Computed values

PBE+D3(BJ) predicts that VScSe2Te2 (P-6m2, hexagonal) has a net spin moment of 0.14 μB per atom.

PBE predicts that Zn2MgCdSe4 (P-42m, tetragonal) ((110) plane strained biaxially by +2.4%, remaining dimensions unchanged) has an average distance from each atom to its closest neighbor of 2.570 Å, a distance from cadmium to the closest atom in its first coordination shell of 2.697 Å and a maximum distance from Cd to its first-shell neighbors of 2.709 Å.

PBE+U gives Pd6Eu12Ge (Im-3, cubic) an a of 10.65 Å.

PBEsol gives AlMo4S8 (F-43m, cubic) (under biaxial strain of -0.75% in the (001) plane) a net spin moment of 0.03 μB per atom.

PBEsol gives ordered CdS0.8Se0.2 (Imm2, orthorhombic) (-1.2% [001] uniaxial strain) an orientationally averaged effective hole mass (harmonic average) of 0.266 m_e, an E(ε) − E(0) of 0.351 meV atom⁻¹ and a stress along the uniaxial loading direction (positive for tension) of -0.310 GPa.

MACE-MPA-0 (machine-learned potential) gives SrSnO3 (strontium stannate) (Imma, orthorhombic) a formation energy of -2.38 eV/atom.

PBE predicts that HP3-silicon disulfide (fixed GeS2 cell) has a frequency of the lowest Γ-point optical mode (negative values denote imaginary frequencies) of 101.9 cm⁻¹.

PBEsol predicts that ZnSiO3 (zinc metasilicate) (Ibam, orthorhombic) (-0.5% [010] uniaxial strain) has an a of 9.405 Å, a unit-cell edge length b of 10.86 Å, a unit-cell edge length c of 5.502 Å, a density ρ of 3.343 g/cm^3, an average distance from each atom to its closest neighbor of 1.691 Å and a distance from oxygen to the closest atom in its first coordination shell of 1.628 Å. Measurements on unstrained ZnSiO3 (ilmenite, R-3) find a density of 5.253 g/cm³ (X-ray density, powder X-ray diffraction).

PET-MAD-S 1.6+D3(BJ) (machine-learned potential) gives ordered In0.5Ga0.5Sb (P1, triclinic) (Cm configuration, 58% heteroatomic pairs) a volume per atom of 31.4 Å³/atom.

AM05 gives TaTiSi (Pnma, orthorhombic) a volume per atom of 15.9 Å³/atom.

PBE predicts that NbScH2 (Pmmm, orthorhombic) (under biaxial strain of +2.4% in the (100) plane) has a frequency of the lowest Γ-point optical mode (negative values denote imaginary frequencies) of 142.7 cm⁻¹.

LDA gives AlCuAgPt (Pmmm, orthorhombic) (at 9 gigapascals) a computed band gap of 0.00 eV.

AM05 predicts that δ′-NbN (P63/mmc) has a mean density of states in a window of roughly ±0.2 eV centred on EF of 0.202 states/eV per atom and a mean Fermi speed of 4.788 10⁵ m/s.

HSE03 predicts that a two-dimensional (2D) nanosheet of HfO2 (hafnia) has a computed lowest direct band-gap energy E_dir of 6.462 eV.

PBEsol gives Sn8AuCo (C222, orthorhombic) a formation energy of -0.13 eV/atom.

PBE+D3(BJ) gives SnTeSeO8 (P3m1, trigonal) (fixed SnMoTeO8 cell) a computed band gap of 0.72 eV.

PBEsol gives FeCoBaAs2 (I-4m2, tetragonal) (under biaxial strain of +1% in the (001) plane) a relative change in the (001) interplanar spacing of -1.139 %.

PBE+D3(BJ) gives ordered Mg0.5Zn0.5O (P3m1, trigonal) (under biaxial strain of +3% in the (0001) plane) an E(ε) − E(0) of 11.45 meV atom⁻¹ and a half-trace of the in-plane stress tensor (compression negative) of 4.651 GPa.

PBE+U predicts that MgLa2CrO6 (R-3) has a net spin moment of 0.20 μB per atom.

LDA gives ZrTi3O8 (P-4m2) (+1.2% biaxial strain in the (001) plane) a computed lowest direct band-gap energy E_dir of 2.012 eV.

r2SCAN predicts that half-Heusler MgCuBi (F-43m) (+0.75% biaxial strain in the (110) plane) has a mean density of states in a window of roughly ±0.2 eV centred on EF of 0.159 states/eV per atom, a mean Fermi speed of 7.338 10⁵ m/s, an E(ε) − E(0) of 0.984 meV atom⁻¹ and a half-trace of the in-plane stress tensor (compression negative) of 0.924 GPa.

PBEsol predicts that ordered PtGe0.25Si0.75 (Pmn21, orthorhombic) (under biaxial strain of +3.6% in the (010) plane) has an a of 7.527 Å, a unit-cell edge length b of 5.748 Å, a unit-cell edge length c of 5.832 Å, a density ρ of 12.34 g/cm^3, an average distance from each atom to its closest neighbor of 2.430 Å and a distance from germanium to the closest atom in its first coordination shell of 2.505 Å.

HSE06 predicts that ordered In0.75Ga0.25N (Cc, monoclinic) (remark: doubtful: it includes the strain energy of another functional's geometry) has an energy per atom referenced to the Cm-ordered phase with 42% unlike pairs of -7.353 meV atom⁻¹.

LDA predicts that Mg2CdZnS4 (I-42m) has an electron effective mass m* of 0.19 m_e.

MACE-MPA-0 (machine-learned potential) gives omega-hafnium a bulk modulus B0 of 131 GPa. In experiments on Hf (hexagonal, P63/mmc), the bulk modulus is 110 GPa.

PBEsol predicts that Ni3PdGe4 (Pm) (+3% shear strain between [001] and [010]) has a mean density of states in a window of roughly ±0.2 eV centred on EF of 0.324 states/eV per atom, an E(ε) − E(0) of 2.844 meV atom⁻¹ and a shear stress of 2.167 GPa.

LDA gives MnNi (R-3m, rhombohedral) ((0001) plane strained biaxially by +3%, remaining dimensions unchanged) a mean density of states in a window of roughly ±0.2 eV centred on EF of 1.762 states/eV per atom, a mean Fermi speed of 2.688 10⁵ m/s, an E(ε) − E(0) of 38.25 meV atom⁻¹ and a half-trace of the in-plane stress tensor (compression negative) of 18.78 GPa.

SCAN predicts that TiHfPb2O6 (P4/mmm, tetragonal) (remark: doubtful: it includes the strain energy of another functional's geometry) has a formation energy of -2.69 eV/atom.

SevenNet-0 (machine-learned potential) gives GaInTe3 (P63/mmc, hexagonal) a volume per atom of 33.0 Å³/atom.

PBE+D3(BJ) predicts that HfSSe (P-6m2, hexagonal) (at 1 gigapascals) (remark: doubtful) has a unit-cell edge length c of 12.13 Å.

PBE predicts that Zn3Cd2S3Se2 (R3m, rhombohedral) has an orientationally averaged effective hole mass (harmonic average) of 0.336 m_e.

PBE gives KBiHf2O6 (Amm2) (+1.5% biaxial strain in the (001) plane) a volume per atom of 14.7 Å³/atom.